DFT results

Compound; System; Method; Remark; Isotropic Ga-69 hyperfine coupling constant of the atom with the largest spin density, charge state 0 [MHz]
an N vacancy near the interface of SiO2 on the polar faces of Al0.25Ga0.75N; 5.8 Å into the Al0.25Ga0.75N from interface 2, the N face, (000-1), of Al0.25Ga0.75N against SiO2, at a site bonded to 2 Al + 2 Ga; HSE06; "one site in one model; this method missed its lab check"; 1514.0